Calculated properties

ordered MoS0.5Te1.5 (space group No. 164), under biaxial strain of -3% in the (0001) plane by rVV10 (remark: without LO-TO splitting) -> highest Γ-point phonon frequency 389 1/cm